Computed values

r²SCAN run on CaPaP2 (space group Fd-3m) finished: density = 5.85 g/cm³, energy above competing phases = 34 meV/atom, cohesive energy = 5.25 eV/atom, states at Fermi level = 0.69 per eV per atom
r²SCAN, of the electrons alone run on cubic BP finished: refractive index = 2.957, birefringence = 0.000 [lab value: refractive index 3.1 (zincblende, visible range)]
r²SCAN run on KIO3 (space group #33) finished: largest coupling of a longitudinal thickness vibration = 18.3 %, largest longitudinal piezoelectric strain coefficient = 21.4 pC/N, largest longitudinal piezoelectric stress coefficient = 0.91 C/m², largest transverse coefficient e31,f of a clamped film = 0.35 C/m², largest longitudinal piezoelectric voltage coefficient = 206.1 mV m/N, largest harvesting figure e31,f²/ε = 1.5 GPa
r²SCAN+rVV10 run on Cu8BaAs4 (space group #87) finished: highest plasma frequency = 4.45 eV, ratio of the highest to the middle plasma frequency = 1.8